Computed values

[HSE06-D3(BJ)//r²SCAN+rVV10] low-cristobalite SiO2(101) with 4.9 single silanol groups per square nanometre, reaction Y-O-H* + Hf(NMe2)4 → Y-O-Hf(NMe2)3* + HNMe2 (next cycle's ligand exchange; following O-H* + YCp3 → O-Y(C5H5)2* + CpH and then O-Y(C5H5)2* + H2O → O-Y(C5H5)(OH)* + CpH and then O-Y(C5H5)(OH)* + H2O → O-Y(OH)2* + CpH; the grafted Y is bonded to three O and one OH of the surface), slab model with a 1.63 nm² lateral cell (remark: r2SCAN+rVV10 missed its lab check on barriers; a barrierless path may exist; a lower path may exist; a surface group had already gained or lost an atom, unlike in the equation; the reference surface relaxed to a lower form; the starting fragment isn't quite the equation's): Ea from the adsorbed state = 0.25 eV, transition-state energy relative to the separated reactants = -1.42 eV, ΔE‡_rev (adsorbed products) = 0.92 eV